DFT results

GGA-PBEsol predicts that amorphous Ni36Al24C40 (a-Ni36Al24C40) (melt-and-quench method) (remark: some light atoms bonded to each other; not fully relaxed; a learned potential made the glass) has a d_min(Al–Al) of 2.59 Å, an Al–Ni distance of closest approach of 2.24 Å, an Al–C distance of closest approach of 1.95 Å, a d_min(Ni–Ni) of 2.33 Å, a Ni–C distance of closest approach of 1.77 Å and a d_min(C–C) of 1.27 Å.

GGA-PBEsol gives antisite mixing between the sublattices of Al1 Ni3 (Pm-3m, cubic) (long-range order parameter S = 0.49 (S = 1 fully ordered, S = 0 fully random), ferromagnetic starting moments) a minimum Al–Al nearest-neighbor distance of 2.52 Å, a closest Al···Ni contact of 2.32 Å and a minimum Ni–Ni nearest-neighbor distance of 2.39 Å.